Calculated properties

compound, symmetry, theory, result
CrNa2KBr6, "R3, no. 146", r2SCAN+U+rVV10, distance between the nearest chromium and bromine atoms 2.53 angstrom; distance between the nearest sodium and bromine atoms 2.85 angstrom; distance between the nearest potassium and bromine atoms 3.11 angstrom
calcium metavanadate, "C2/m, no. 12", r2SCAN meta-GGA, conduction-band effective mass 8.80 m0
Al5CrLa, "P4/mmm, no. 123", r2SCAN meta-GGA, electric field gradient (EFG) Vzz at lanthanum nuclei -4.79 ×10²¹ V/m²; La quadrupolar asymmetry parameter ηQ 0.00; magnitude of e²qQ/h at the La site 23.9 MHz; highest nuclear quadrupole resonance frequency of lanthanum 5.12 MHz; electric field gradient (EFG) Vzz at chromium nuclei -0.86 ×10²¹ V/m²; Cr quadrupolar asymmetry parameter ηQ 0.00
Au14GeSb, Amm2, r2SCAN meta-GGA, electronic DOS at the Fermi energy 0.25 per eV per atom
Ba2CuO2F2, I4/mmm, r2SCAN meta-GGA, first-order pressure coefficient of the electronic gap 4.6 meV/GPa; calculated hydrostatic deformation potential of the gap (dE_g/dlnV) -0.40 eV; calculated aV (lowest direct gap) -0.58 eV; log-log slope of magnetic moment versus volume 0.14; modulus of hydrostatic compression 87.4 GPa
FeK2P2O7, "P-421m, no. 113", HSE06 hybrid DFT, calculated minimum direct band gap 4.26 eV
AgAs15, "P-1, no. 2", r2SCAN+rVV10, convex hull distance ΔE_hull 24 meV/atom; E_coh per atom 3.04 eV per atom; density ρ 5.28 g/cc
Co5Nb3, "Cmmm, no. 65", r2SCAN meta-GGA, electronic DOS at the Fermi energy 0.52 per eV per atom